First-principles data

Calculations on trigonal Sb2GaP2As [#156] with PET-MAD-S 1.6 (machine-learned potential) yield a formation enthalpy of 0.06 eV per atom. Calculations on InNbO4 [I-4m2] with DFT-PBE yield a calculated min. direct gap of 2.206 eV. Calculations on trigonal Au2CuInSn [#156] with CHGNet 0.3.0 (machine-learned potential) yield a mean atomic volume of 21.0 Å³/atom. Calculations on cubic MgHgF3 [#221] with DFT-PBE yield a mean atomic volume of 13.7 Å³/atom.